First-principles data

surface reaction Si3H8(ads) → SiH3SiHSiH3(ads) + H(ads) on ScSi(010) with mixed Sc/Si termination (c < a < b) by RPBE//rev-vdW-DF2 (remark: it probably has a faster way to split) → forward barrier Ea,fwd, referenced to the adsorbed reactant 0.16 eV, TS energy vs. gas-phase reactant -0.79 eV
reaction Ni(Me-amd)2* → Ni(CH3NC(CH3)NCH2)(Me-amd)* + H* on Ni/Si-terminated NiSi(111) precovered with 3.9 I per nm², 1.54 nm² cell, Me-amd: N,N'-dimethylacetamidinate by rev-vdW-DF2 (remark: this method missed its lab check on clean surfaces' barriers; the surface itself rearranges; the layer rearranges into a higher form than its reference, and a lower one may exist; an adsorbed state may be short-lived; it may split as it lands; the barrier may be far too high, as the path may not begin at the reactant's lowest pose) → forward barrier Ea,fwd, referenced to the adsorbed reactant 1.29 eV
amorphous SiO2 with 4.1 F per nm², C atom (bonded to 2 H, C and P) of intact adsorbed BuPO3H2, coverage 0.69 per nm² by HSE06 ΔSCF on r2SCAN+rVV10 geometries (remark: its lab check passed, but had no case like this; one small patch, and a learned potential made the glass; the surface is metastable, as it has a lower form) → EB(C 1s) (adsorbate-free surface E_vac = 0, calibrated to one experimental line) 291.85 eV
W(110) (clean surface), Si atom (bonded to 4 Cl) of intact adsorbed SiCl4, adsorbate coverage of 0.88 per nm² by r2SCAN ΔSCF on r2SCAN+rVV10 geometries (remark: its lab check passed, but had no case like this; at best metastable, as a reacted form is lower) → Si 2p3/2 core-level binding energy (CLBE, Fermi-level reference, aligned to one measured peak) 103.29 eV
amorphous mixed oxide of indium, gallium and zinc in the atomic proportions 1:1:2, O atom (neighbours Ga at 1.94 Å (which has 4 O), In at 2.10 Å (5 O), In at 2.16 Å (6 O); 1.68 Å from the defect) at an O vacancy (charge +2; the missing O was bonded to 4 In; nearest metals In at 2.3 Å, In at 2.4 Å, In at 2.4 Å, Zn at 2.8 Å and In at 3.3 Å) by LAK ΔSCF on r2SCAN geometries (remark: not checked against measurements; a learned potential made the glass; includes a lasting rearrangement of the glass; without the cell's charged background, about 0.2 eV higher per unit of positive charge) → O 1s BE shift vs. mean O BE of the defect-free film 0.00 eV
interstitial H near the interface of Al2O3 on cation-terminated In0.5Ga0.5As(001), 0.6 Å into the amorphous Al2O3 from interface 1, the upper cation-terminated (001) face of In0.5Ga0.5As against Al2O3, bonded to 1 O at charge +1, bonded to 1 O at charge -1 by HISS (remark: one site in one model; includes a wider rearrangement of the stack; the H stays a proton, with its electrons on the stack's own atoms; not converged with the cell's size; the same calculation in HSE06 missed its lab check) → U_eff = E(q+1) + E(q−1) − 2E(q) at q = 0 -1.10 eV
adsorbed SiH2F on ZrSi2(021) (axes c < a < b) with Si termination by r2SCAN+rVV10//rev-vdW-DF2 (remark: the same calculation in rev-vdW-DF2 missed its lab check) → formation energy E_f with respect to gaseous HF, SiH4 and H2 -2.33 eV
gaseous Mn(allyl)2, name: bis(allyl)manganese by G0W0@ωB97X-D3(BJ)//ωB97X-D3(BJ) (remark: not checked against measurements; a ground state's spin is unsure) → EB of occupied level 25 (numbered from the HOMO, degenerate levels grouped) 18.6 eV, EB of occupied level 26 (numbered from the HOMO, degenerate levels grouped) 21.4 eV, EB of occupied level 27 (numbered from the HOMO, degenerate levels grouped) 24.7 eV, EB of occupied level 28 (numbered from the HOMO, degenerate levels grouped) 25.2 eV